{"formula": "AlMe3 adsorbed on Pt(111), with a quarter layer of O in fcc hollows (2×2)", "case": "associative (non-dissociative) adsorption at 0.94 nm⁻²", "xc": "rev-vdW-DF2", "remark": "not checked against measurements; counts from the monomer, though the vapour can be largely dimers; at best metastable, as a reacted form is lower in r2SCAN+rVV10", "ΔE_ads (negative means binding) [eV]": -0.73}
{"formula": "c-Si", "case": "Ti_i defect, charge +1, spin 3/2, about Td symmetry, nucleus: Si with 4 Si at 2.35 to 2.42 Å and 1 Ti at 2.77 Å, 2.77 Å from the atom with the most spin, mean of 6 alike", "xc": "PBEsol on HSE06 geometries", "integrated spin magnetization in the atom's Voronoi volume [electrons]": 0.106}
{"formula": "gas-phase WF2Cl4 fragmenting into WFCl4 and atomic fluorine", "xc": "r²SCAN-D4//ωB97X-D3(BJ)", "remark": "not checked against measurements", "bond cleavage energy at 0 K [eV]": 4.30}
{"formula": "Br/Ir(111) with 5.2 Br atoms nm⁻² adsorbed on the originally clean surface", "case": "0.76 nm² supercell", "xc": "RPBE//r²SCAN+rVV10", "remark": "r2SCAN+rVV10 missed its lab check on level shifts", "vacuum level relative to the Fermi level [eV]": 4.28, "change in surface work function compared with the surface before modification [eV]": -1.08}
{"formula": "low-density a-InGaZnO4 (ρ = 5.53 g/cm³)", "case": "O atom (of a hydroxyl; neighbours Ga at 1.92 Å (which has 5 O), Zn at 2.09 Å (4 O), Zn at 2.13 Å (4 O); H at 0.979 Å; 0.98 Å from the defect) at interstitial H (charge +1; as a hydroxyl; nearest metals Zn at 2.4 Å, Zn at 2.4 Å, Zn at 2.4 Å, Ga at 2.4 Å and In at 2.7 Å)", "xc": "r²SCAN ΔSCF", "remark": "a learned potential made the glass; without the cell's charged background, about 0.2 eV higher per unit of positive charge", "oxygen 1s core-level binding energy minus its mean value in the film without defects [eV]": 1.73}
{"formula": "a-SiOCN containing 11 at.% H (Si40O40N18C10H14 cell)", "case": "reaction Si-N + HCl → Si-Cl + H-N of one molecule with one Si-N bond, attack at Si bearing 2 O and 2 N, one 1.81 Å bond chosen as representative, leaving N attached to 3 Si with its other bonds 106° and 127° from it", "xc": "PBE0-D3(BJ) on r²SCAN+rVV10 geometries", "remark": "barely checked against measurements; the glass is a bond-switching model; probably about 0.2 eV too low, to judge by coupled cluster on molecules", "saddle-point energy (isolated molecule + pristine glass taken as zero) [eV]": 1.41, "barrier to reaction from the molecule's energetically most favourable state beside the bond [eV]": 1.48}
{"formula": "Al at the bcc Mo Σ11 (332)[1-10] symmetric tilt boundary", "case": "1 solute atom per 0.93 nm²", "xc": "r2SCAN meta-GGA", "remark": "not checked against measurements", "E_seg^FS (substitutional site in bulk Mo → most stable site on either fracture surface, negative = bound) [eV]": -0.86}
{"formula": "Mo vacancy on Mo/Si-terminated A15 Mo3Si(211)", "case": "unreconstructed, termination with the lowest surface energy", "xc": "r²SCAN + transition-state theory with r²SCAN vibrations", "remark": "this method missed its lab check on pure metals' adatoms; this ideal face wouldn't be stable in equilibrium", "log10 of the single-defect diffusivity transverse to [01-1] in cm² s⁻¹ at 300 °C": -18.3, "log10 of the surface diffusion coefficient for mass transport times layer thickness, δD_s in cm³/s, at 100 °C across [01-1] for the stoichiometric crystal": -42.9, "log10 of the surface diffusion coefficient for mass transport times layer thickness, δD_s in cm³/s, at 300 °C across [01-1] for the stoichiometric crystal": -31.1, "log10 of the surface diffusion coefficient for mass transport times layer thickness, δD_s in cm³/s, at 400 °C across [01-1] for the stoichiometric crystal": -27.8}